First-principles data

detailed balance with unit sticking on r2SCAN+rVV10//rev-vdW-DF2 run on Mo(111) with adsorbed Mo(CO)6 (remark: the same calculation in rev-vdW-DF2 missed its lab check on binding energies) finished: log₁₀ of the desorption rate coefficient in s⁻¹ at 200 °C = -33.7, log₁₀ of the desorption rate coefficient in s⁻¹ at 300 °C = -24.3, log₁₀ of the desorption rate coefficient in s⁻¹ at 400 °C = -17.7